DFT results

formula; space group; system; functional; remark; result
bare Au(111) substrate; -; ordered monolayer of the carboxylic acid C12H25NO2 (R-COOH → RCOO* + ½ H2, R = 11-aminoundecyl), areal density 3.92 nm⁻², 2-molecule supercell; optB88-vdW on rev-vdW-DF2 geometries; "not checked against measurements; without the herringbone reconstruction"; reaction energy per molecule relative to the uncoated surface and gas-phase molecules (negative = favorable) -1.16 eV
adsorbate-free In0.5Ga0.5As(110); -; etch step CH3Cl(g) → CH3 (on 1 As) + Cl (on 1 In) (CH3Cl breaking its C-Cl bond), lateral cell size: 1.46 nm²; r2SCAN+rVV10; "the alloy is an ordered stand-in; charges from the smooth valence density"; "overall Bader (AIM) charge on the atoms of gas-phase origin at the TS geometry -0.21 e; total Bader charge Q of the gas-derived atoms in the adsorbed-product structure -0.79 e"
NH2/NH-terminated β-Si3N4(0001) (6.0 NH2 nm⁻², 6.0 NH nm⁻²); -; reaction Fe(CO)5 → Fe(CO)4* + CO (neutral ligand's displacement), 1.50 nm² simulation cell; transition-state theory on rev-vdW-DF2//r2SCAN+rVV10; not checked against measurements; "log10 r (r in s⁻¹ per free site), from the gas phase at 1 Torr and 100 °C -14.8; log10 r (r in s⁻¹ per free site), from the gas phase at 1 Torr and 200 °C -11.4; log10 r (r in s⁻¹ per free site), from the gas phase at 1 Torr and 300 °C -9.1; log10 r (r in s⁻¹ per free site), from the gas phase at 1 Torr and 400 °C -7.5; log k (base 10, s⁻¹) referenced to the adsorbed state, T = 100 °C -6.8; log k (base 10, s⁻¹) referenced to the adsorbed state, T = 200 °C -2.5"
peracetic acid oxidation of the Ge–Ge bond of the Ge model cluster GeH2(GeH3)–GeH3 in water; -; 3 extra explicit waters, c(etchant) = 1 mol/L, oxidation in one step; r2SCAN-D4/SMD//B3LYP-D4; "this method missed its lab check; ωB97M-V's barriers for Ge and SiGe are far above those from measured etch rates"; "overall free-energy barrier ΔG‡ (25 °C, largest climb from the reactants or any earlier minimum) 87.1 kJ mol⁻¹; log10 of the per-bond transition state theory rate in s⁻¹ at 25 °C in 1 M etchant -2.5"
atomic oxygen occupying a subsurface interstice of aluminum/cobalt-terminated CoAl(110); -; 3 O adatoms per cell (4.4 nm⁻²), the most weakly bound one moved to its preferred subsurface site no deeper than 2.15 Å while the rest remain adsorbed; rev-vdW-DF2; this method missed its lab check on pure metals; energy relative to adsorbed O 1.64 eV
hexagonal GaN; -; Pd-on-Ga substitution (Pd_Ga), charge 0, spin 3/2, about C3v symmetry, nucleus: Ga with 4 N at 1.94 to 1.95 Å, 3.21 Å from the atom with the most spin, mean of 3 alike; HSE06; the isotropic part lacks core polarization; "⁶⁹Ga principal hyperfine coupling constant (smallest in magnitude) -6.86 MHz; ⁶⁹Ga principal hyperfine coupling constant (second largest in magnitude) -8.54 MHz; principal value of A(⁶⁹Ga) with the greatest magnitude -9.54 MHz"
amorphous In-Ga-Zn-O (In:Ga:Zn = 2:3:1); -; "Ga atom (bonded to 4 O; 3.56 Å from the defect) at interstitial H (charge +1; as a hydroxyl; nearest metals Ga at 2.6 Å, In at 2.7 Å, In at 2.7 Å, Zn at 3.2 Å and Ga at 3.2 Å)"; LAK on r2SCAN geometries; "such values missed their lab check; a learned potential made the glass; includes a lasting rearrangement of the glass"; ⁷¹Ga quadrupolar coupling constant C_Q 23.5 MHz
abstraction reaction ScBr3 + CH3 → ScBr2 + CH3Br in the gas phase; -; -; PBE0-D3(BJ)//ωB97X-D3(BJ); the same calculation in ωB97M-V missed its lab check on transition metals' reaction enthalpies; ΔH of reaction at 298 K 132.6 kJ mol⁻¹
tetracation [Ru(NH3)2(H2O)4]⁴⁺ in an aqueous medium; -; octahedral, spin multiplicity 3; ωB97M-V/SMD//B3LYP-D4 with 12 explicit outer waters; -; total charge on the outer waters from IAO population analysis 1.18 e
Al8SbAs7; F-43m; Br on Sb's site, an ordered alloy; DD-RSH-CAM; "a less sure level; may be too deep; a charge may not be stable"; "trap level E_t − E_v (+/2+) 1.40 eV; trap depth E_c − E_t (+/2+) 0.39 eV; trap level E_t − E_v (0/+) 1.44 eV; trap depth E_c − E_t (0/+) 0.35 eV"
an extra Ni atom in amorphous sp²-bonded BN; -; charge 0, mean over cells' lowest sites; r2SCAN+rVV10 on r2SCAN geometries; "not checked against measurements; the glass is a bond-switching model; the glass settled further in some cells"; "solution energy relative to bulk Ni 1.01 eV; dissolution energy with respect to a free Ni atom -3.84 eV"
Nb_Al at the Σ5 (310)[001] STGB of CsCl-type RhAl; -; one impurity atom per 0.84 nm²; PBEsol; not checked against measurements; E_seg at the most stable segregation site, relative to a substitutional site in bulk RhAl (negative if bound) -1.04 eV